Computed values

| formula | system | method | remark | net number of unpaired spins at a separation of 0.4 Å | net number of unpaired spins at a separation of 0.45 Å |
|---|---|---|---|---|---|
| Nb + In system (two neutral atoms in free space) | lowest-energy spin-unrestricted solution found | scalar-relativistic r²SCAN | spin-contaminated, so the true ground state's may differ | 0.00 | 0.00 |